Simulation summary

[DFT-r2SCAN] orthorhombic Mg₄Sn₃ (Immm, no. 71), (100) face, 4.9 Å thick: surface energy σ = 0.63 J/m²
[DFT-PBEsol] orthorhombic B₂Ir₃ (Fdd2, no. 43), (010) face, 6.0 Å thick: surface energy σ = 3.06 J/m²
[DFT-r2SCAN] tetragonal Ag₄Sc₅Zn (P4/mmm, no. 123), (101) face, 9.9 Å thick: surface energy σ = 1.52 J/m²
[PET-OMAD-S (machine-learned potential)] cubic Ga₃Mg (Pm-3m, no. 221), (111) face, 9.5 Å thick: surface energy σ = 0.54 J/m²
[r²SCAN+D3(BJ)] orthorhombic C₂TcU (Pnma, no. 62), (001) face, 16.4 Å thick: surface energy σ = 3.13 J/m²
[EAM (force field)] Co2Pd2Ni3 (Imm2), (110) surface, 10.4 Å film: surface energy σ = 1.64 J/m²
[GAM] CsKO (C2/m), (001) surface, 20.3 Å film (remark: doubtful: it includes the strain energy of another functional's geometry): surface energy σ = 0.12 J/m²
[DFT-PBEsol] Mg2ZnO3 (Ama2), (010) surface, 7.9 Å film: surface energy σ = 0.83 J/m²
[DFT-PBEsol] monoclinic CdMg₂O₃ (Cc, no. 9), (010) face, 5.0 Å thick: surface energy σ = 1.18 J/m²
[DFT-HSE06] tetragonal CuRh₃Sc₄ (P4/mmm, no. 123), (110) face, 4.5 Å thick (remark: doubtful: it includes the strain energy of another functional's geometry): surface energy σ = 1.49 J/m²
[DFT-HSE06] hexagonal InLaPdPt (P-6m2, no. 187), (11-20) face, 11.5 Å thick (remark: doubtful: it includes the strain energy of another functional's geometry): surface energy σ = 1.10 J/m²
[SevenNet-0 (machine-learned potential)] polar orthorhombic O₂Zr, (110) face, 3.6 Å thick: surface energy σ = 0.97 J/m² [experiment: O2Zr (monoclinic, P21/c): mean surface energy = 2.9 J/m² (surface enthalpy, hydrated surface, averaged over facets, calorimetry on nanoparticles)]
[DFT-HSE06] orthorhombic Ir₃LaMg₃Y₂ (Amm2, no. 38), (010) face, 12.5 Å thick (remark: doubtful: it includes the strain energy of another functional's geometry): surface energy σ = 1.26 J/m²
[r²SCAN+SOC] rhombohedral AuBaPd₂ (R-3m, no. 166), (10-10) face, 6.7 Å thick: surface energy σ = 1.08 J/m²
[SevenNet-0 (machine-learned potential)] orthorhombic AlGa₄La (Cmcm, no. 63), (110) face, 12.9 Å thick: surface energy σ = 0.59 J/m²
[DFT-PBEsol] monoclinic Bi₃Se₃Te (P2₁/m, no. 11), (010) face, 8.1 Å thick: surface energy σ = 0.29 J/m²